Within PBEsol on HSE06 geometries, Sc replacing Hf paired with Zr replacing Hf in polar orthorhombic HfO2 (Pca2_1, no. 29) (charge 0, spin 1/2, about C1 symmetry, nucleus: O with 1 Sc at 2.16 Å and 2 Hf at 2.24 to 2.25 Å, with the most spin) (remark: the electron may be partly the host's own) is found to have a ¹⁷O Fermi contact term of -22.3 MHz, a uniaxial hyperfine constant b of the oxygen-17 nucleus (A∥ = a + 2b) of -80.3 MHz, a C_Q(¹⁷O) of -8.10 MHz and a net spin within the atom's Voronoi cell of 0.543 electrons. Within HSE, C replacing Al paired with Ca replacing Al in α-Al2O3 (R-3c, no. 167) (charge +1, spin 1/2, about C1 symmetry, nucleus: O with 3 Al at 1.78 to 1.94 Å, 2.2 Å from the atom with the most spin) (remark: a lower, rearranged state exists) is found to have a ¹⁷O Fermi contact term of -66.3 MHz, a uniaxial hyperfine constant b of the oxygen-17 nucleus (A∥ = a + 2b) of -41.0 MHz, a C_Q(¹⁷O) of 5.92 MHz, a η_Q of 0.65, a net spin within the atom's Voronoi cell of 0.244 electrons and a local s-channel spin population (PAW-sphere projection) of 0.010 electrons. Si on Zr's site next to a vacancy of O in monoclinic ZrO2 (P21/c) (charge -1, spin 1/2, on the O site with 3 Zr at a mean 2.09 Å, about C1 symmetry, nucleus: O with 1 Si at 1.69 Å and 2 Zr at 2.10 to 2.22 Å, 1.69 Å from the atom with the most spin) was studied in r²SCAN on HSE06 geometries (remark: in a test radical the isotropic part was over 25% off the all-electron value), where its ¹⁷O Fermi contact term equals -30.3 MHz and its uniaxial hyperfine constant b of the oxygen-17 nucleus (A∥ = a + 2b) equals -6.01 MHz.